## solid Sn(C6H6NSe)(Me)2Cl (C6H6NSe has SMILES Cc1cccnc1[Se-]), molecular crystal, space group P21/c, 4 formula units per primitive cell
rev-vdW-DF2 results
remark: this method missed its lab check on differences between like compounds; this functional's sublimation energies depend on the pseudopotentials
static sublimation energy (no vibrations): 112.3 kJ/mol
sublimation enthalpy at 298 K (estimated as the static energy minus 2RT): 107.4 kJ/mol
energy to separate the crystal into unrelaxed molecules: 121.2 kJ/mol
energy change of a free molecule on relaxing from its shape in the crystal: -8.8 kJ/mol

## CH3O adlayer on the Al-terminated γ-TiAl(110) surface, 1.37 nm² cell
optB88-vdW//rev-vdW-DF2 results
remark: not checked against measurements; the surface itself rearranges; may be far too high, as forms that rebuild the surface were set aside
mean formation energy per adsorbate (12.4 per nm², against CH4(g), H2O(g) and H2(g)): 0.04 eV

## hydrogen–vacancy complex (one H in V_O) in low-density amorphous InGaZnO4 with ρ = 5.24 g/cm³, mean over sites
HISS results
remark: a learned potential made the glass; not checked against measurements; leaves out levels buried in the valence band, so may be too shallow; some of its traps are shallow in r2SCAN, and may ionise in a larger cell
filled Kohn-Sham defect level relative to the conduction band minimum (charge -1): -1.49 eV

## amorphous In-Zn-O with In:Zn = 1:3, O atom (neighbours Zn at 2.01 Å (which has 3 O), Zn at 2.07 Å (4 O), Zn at 2.15 Å (4 O), In at 2.16 Å (5 O); 1.75 Å from the defect) at an O vacancy holding one H (charge +1; as H on metal; the missing O was bonded to 1 In and 3 Zn; nearest metals Zn at 1.7 Å, In at 2.1 Å, Zn at 2.2 Å, Zn at 2.5 Å and Zn at 3.1 Å)
LAK ΔSCF on r2SCAN geometries results
remark: not checked against measurements; a learned potential made the glass; without the cell's charged background, about 0.2 eV higher per unit of positive charge
core-level O 1s binding-energy shift (relative to its element's mean in the defect-free film): 0.35 eV

## substitution of C4H4NO2⁻ for H2O in aqueous [In(H2O)6]³⁺ to form [In(C4H4NO2)(H2O)5]²⁺, ligand, in any protonation state: succinimidate
ωB97M-V/C-PCM//B3LYP-D4 with no outer waters results
remark: the same calculation in ωB97M-V/SMD missed its lab check
log10 of the binding constant at 25 °C: 25.3

## amorphous TiO2 with 4.1×10¹⁴ OH/cm², reaction [C4H9S]* + HfCl4 → Cl* + [C4H9S]HfCl3 at a full inhibitor layer of butanethiol (bound by BuSH + OH* → C4H9S* + H2O; 2.7 per nm²), 1.46 nm² cell
optB88-vdW//r2SCAN+rVV10 results
remark: not checked against measurements; in the adsorbed product the ligand only bridges to the surface; one patch of a glass that a learned potential made
reaction energy (from the separated reactants to the adsorbed products): -1.37 eV

## tetragonal Pd5ZnSe in P4/mmm, tetragonal, r2SCAN structure
LAK + Boltzmann transport with a constant relaxation time results
remark: the same calculation in r2SCAN missed its lab check on Hall coefficients for a constant mean free path; a component's sign depends on the scattering that is assumed
ordinary weak-field Hall coefficient at 295 K (negative if electron-like) (field along a): 5.26 ×10⁻¹⁰ m³/C
ordinary weak-field Hall coefficient at 295 K (negative if electron-like) (field along c): 5.80 ×10⁻¹⁰ m³/C
ordinary weak-field Hall coefficient at 295 K (negative if electron-like) (averaged over directions): 5.44 ×10⁻¹⁰ m³/C

## tetragonal MoSi2 in I4/mmm, tetragonal, Pt substituting for Si
r²SCAN results
Bader charge of Pt: -1.36 e
magnetic moment of Pt: 0.0 μB
relaxation volume: 6.3 Å³
shortest Pt-Si distance: 2.49 Å
shortest Pt-Mo distance: 2.68 Å

## CCCCC/Ir(111)
rev-vdW-DF2 results
shortest bond from adsorbate C to surface Ir: 1.99 Å
longest C-C bond length within the adsorbate: 1.35 Å

## gas-phase ion-pair formation e⁻ + Te(OMe)2 → Te(OMe)⁻ + OCH3⁺ (rearranged) + e⁻
ωB97M-V//ωB97X-D3(BJ) results
remark: not checked against measurements
thermochemical threshold energy at 0 K: 7.60 eV

## clean (110) surface of RuAl, surface Ru atom (bonded to 6 Al and 4 Ru, and to N of the adsorbate; 0.2 Å above the adsorbate-free surface's top heavy atom) beside reacted N2O (split into N2 (on Ru) and O (on Al and Ru)), coverage 1.00 per nm²
PBEsol ΔSCF on r2SCAN+rVV10 geometries results
remark: its lab check passed, but had no case like this; its calibration, in a metal, may not carry over; other products may be lower
core-level Ru 3d5/2 binding energy (from the Fermi level, calibrated to one measured line): 279.12 eV

## NP-LaPtSn, r2SCAN structure, axes b < a < c
HSE06 + Boltzmann transport with a constant relaxation time results
remark: the same calculation in r2SCAN missed its lab check on Hall coefficients for a constant mean free path; the mean Hall coefficient's sign depends on the scattering that is assumed; so anisotropic that a polycrystal's value can lie far from the mean
ordinary weak-field Hall coefficient at 295 K (negative if electron-like) (field along a): 6.46 ×10⁻¹⁰ m³/C
ordinary weak-field Hall coefficient at 295 K (negative if electron-like) (field along b): -1.81 ×10⁻¹⁰ m³/C
ordinary weak-field Hall coefficient at 295 K (negative if electron-like) (field along c): 6.67 ×10⁻¹⁰ m³/C
ordinary weak-field Hall coefficient at 295 K (negative if electron-like) (averaged over directions): 3.77 ×10⁻¹⁰ m³/C

## gas-phase dissociation MoO2Cl(NEtMe) → MoOCl(NEtMe) + O
B2GP-PLYP-D3(BJ)//ωB97X-D3(BJ) results
remark: not checked against measurements; a ground state's spin is unsure
bond dissociation energy at 0 K: 6.87 eV

## a 5-atom Ir cluster on monolayer WS2, lowest flat-lying form
r2SCAN+rVV10 results
shortest Ir-Ir distance within the cluster: 2.44 Å
shortest distance to a surface S atom: 2.15 Å
net Bader charge on the cluster: 0.20 e
net Hirshfeld spin moment on the cluster: 4.4 μB
adhesion energy against the free cluster frozen in this shape (positive if bound): 4.85 eV

## bare Mo(110), N atom (bonded to 3 C, and to Mo of the surface) of intact adsorbed NEt3, coverage 0.89 per nm²
RPBE ΔSCF on r2SCAN+rVV10 geometries results
remark: its lab check passed, but had no case like this
core-level N 1s binding energy (from the Fermi level, calibrated to one measured line): 400.12 eV

## bixbyite In2O3, complex formed by H at an interstitial site and Ga substituting for In, charge +1, C1 symmetry, local vibrational mode: the 3rd highest of 4, a bend or wag of H across its bond to O
HSE06 at r2SCAN's lattice results
harmonic wavenumber: 934 cm-1

## a free-standing (111) film of 5 cation layers cut from polar orthorhombic (Pca21) ZrO2, polar axis c, in-plane lattice relaxed, with areas as cut, bare
r2SCAN+rVV10 results
remark: not checked against measurements; includes the effect of the field from its faces' net charge
excess energy per surface area (mean of both faces, relative to the crystal): 1.557 J/m²
energy relative to the bulk monoclinic (P21/c) phase: 479.6 meV per cation

## gaseous N,N'-diisopropyl-N'',N''-dimethylguanidine (Hguan), N atom (bonded to 3 C), isolated molecule
r2SCAN+rVV10 results
shortest bond length N-C: 1.39 Å
longest bond length N-C: 1.46 Å

## aqueous cleavage of the Si-H bond of SiH-H on an edge of a ten-atom cage cut from silicon and capped with H, as on a (100) face (a cluster model of silicon) by HF, 3 further explicit waters, etchant at 1 mol/L, associative path
ωB97M-V/SMD//B3LYP-D4 results
remark: this method missed its lab check
Gibbs energy barrier at 25 °C (largest rise from the reactants or any minimum reached first): 79.8 kJ/mol
log10 of the Eyring rate per bond in s⁻¹ (25 °C, 1 mol/L of etchant): -1.2
log10 of the second-order Eyring rate constant per bond in L mol⁻¹ s⁻¹ (25 °C, dilute limit): -1.2

## a-Si3N4 surface bearing 4.3 NH2 groups and 4.3 NH groups per nm², reaction [C5H7O2]* + Ru(EtCp)2 → EtCp* + [C5H7O2]Ru(EtCp) (Ru(EtCp)2 = bis(ethylcyclopentadienyl)ruthenium) at a full inhibitor layer of acetylacetone (enol) (bound by Hacac + NH2* → C5H7O2* + NH3; 3.4 per nm²), less one molecule per cell,, 1.16 nm² cell, gas at 10 Pa
transition-state theory on rev-vdW-DF2//r2SCAN+rVV10 results
remark: not checked against measurements; from a constrained structure, not a true saddle; its edge-sharing tetrahedra may be unusually reactive; one patch of a glass that a learned potential made; the final products' energy is unknown; the slab has a lower form; with estimated vibrations
log10 of the net rate per site in s⁻¹, ignoring competing reactions (150 °C): -69.6
log10 of the net rate per site in s⁻¹, ignoring competing reactions (250 °C): -56.5
log10 of the net rate per site in s⁻¹, ignoring competing reactions (350 °C): -47.7

## single Nb atom on freestanding 1H-TaS2 monolayer with one S vacancy in the top S layer, where it lands from above
rev-vdW-DF2 results
Bader charge of Nb: 0.72 e
Hirshfeld moment of Nb: 0.00 μB
net spin moment: 0 μB
shortest Nb-S distance: 2.40 Å
shortest Nb-Ta distance: 2.67 Å

## W(110) (clean surface), reaction [S]* + HfCp2Me2 → Me* + [S]Hf(C5H5)2Me* (HfCp2Me2 = bis(cyclopentadienyl)dimethylhafnium) at a full inhibitor layer of butanethiol (bound by BuSH → C4H9* + S* + ½ H2; 2.7 per nm²), 1.48 nm² cell
r2SCAN+rVV10 results
remark: not checked against measurements; from a constrained structure, not a true saddle
transition-state energy (relative to the separated reactants): 1.02 eV
activation barrier (from the adsorbed state): 1.80 eV

## initially bare amorphous Al2O3, after adsorbing 5.4 HCl per nm², reaction HCl(g) → HCl(surface, split or whole), 1.11 nm² cell
HSE06//r2SCAN+rVV10 results
remark: not checked against measurements; a rebuilt layer, which a real surface needn't reach; one patch of a glass that a learned potential made
mean reaction energy (from zero up to this coverage): -1.25 eV
mean reaction energy (from 2.7 per nm² up to this coverage): -0.71 eV

## the gas-phase dissociation PGMEA → CH3OCH2C(CH3)OC(O)CH3 + H, parent molecule: 1-methoxy-2-propyl acetate
ωB97M-V//ωB97X-D3(BJ) results
remark: not checked against measurements
bond dissociation energy at 0 K: 4.16 eV

## gas-phase NH3⁺ formation via e⁻ + HfCl3(NH3) → HfCl3 + NH3⁺ + 2e⁻
r2SCAN-D4//ωB97X-D3(BJ) results
remark: not checked against measurements
thermochemical threshold energy at 0 K: 10.94 eV

## bare Ru(0001), surface Ru atom (bonded to H and 9 Ru; level with the adsorbate-free surface's top heavy atom; one of 4 alike) beside the adsorbed product of the step Ru(dmbd)(CO)3 → C9H9O3Ru* + H* (Ru(dmbd)(CO)3 dissociates at a C-H bond of one of the diene's methyls; dmbd = 2,3-dimethylbutadiene), coverage 0.99 per nm²
r2SCAN+rVV10 results
remark: the product may have lower forms
bond length Ru-H: 1.89 Å
shortest bond length Ru-Ru: 2.56 Å
longest bond length Ru-Ru: 2.73 Å

## reaction Ti(CH3CH(CH3)O)(NH2)* → Ti(CH3CH(CH3)O)(NH)* + H* on N/Ti-terminated TiN(100)
rev-vdW-DF2 results
remark: this method puts whole depositions too far uphill
reaction energy (each species adsorbed separately): 0.74 eV

## two-atom system of uncharged B and Ca in free space, lowest electronic state found, relative to the separate atoms
scalar-relativistic ωB97M-V results
remark: not checked against measurements
interaction energy (0.35 Å apart): 704.5 eV
interaction energy (0.4 Å apart): 506.9 eV
interaction energy (0.45 Å apart): 378.1 eV
interaction energy (0.5 Å apart): 291.2 eV
interaction energy (0.6 Å apart): 181.8 eV
interaction energy (0.7 Å apart): 113.0 eV

## PFO(ads) → PO(ads) + F(ads) on the Rh(111) surface
harmonic transition-state theory on r2SCAN+rVV10//rev-vdW-DF2 results
remark: the same calculation in rev-vdW-DF2 missed its lab check on barriers; the slab's lower magnetic state isn't used
log10 of the forward rate constant in s⁻¹ (200 °C): 3.2
log10 of the forward rate constant in s⁻¹ (300 °C): 5.0
log10 of the forward rate constant in s⁻¹ (400 °C): 6.2
log10 of the backward rate constant in s⁻¹ (300 °C, per site at unit coverages): 6.9

## orthorhombic Si2ON2 in Cmc21, orthorhombic, Al at an interstitial site
r2SCAN with HSE06 band edges results
remark: a lower state may be missing; the guest may have taken a host atom's site; the host's gap may be too narrow; the carriers probably lie mostly on the host's atoms
transition level above valence band (+1/0): 3.77 eV
transition level below conduction band (+1/0): 2.84 eV
transition level above valence band (0/-1): 4.62 eV
transition level below conduction band (0/-1): 2.00 eV
transition level above valence band (-1/-2): 5.31 eV
transition level below conduction band (-1/-2): 1.30 eV

## reaction Rh(C2H4)(Cp)* → Rh(Cp)* + C2H4* on Si-terminated MnP-type RhSi(011) (axes b < a < c)
harmonic transition-state theory on optB88-vdW//rev-vdW-DF2 results
remark: the same calculation in rev-vdW-DF2 missed its lab check on barriers
log10 of the forward rate constant in s⁻¹ (200 °C): 9.3
log10 of the forward rate constant in s⁻¹ (300 °C): 10.1
log10 of the forward rate constant in s⁻¹ (400 °C): 10.7
log10 of the backward rate constant in s⁻¹ (300 °C, per site at unit coverages): 4.0

## amorphous In-Ga-Zn oxide (In:Ga:Zn = 3:1:2), Zn atom (neighbours O at 1.94, 1.96, 2.03, 2.18 and 2.48 Å; nearest metal In at 3.03 Å), defect-free, quenched sample 4
LAK ΔSCF on r2SCAN geometries results
remark: not checked against measurements; a learned potential made the glass
core-level Zn 2p binding-energy shift (relative to its element's mean in the defect-free film): -0.12 eV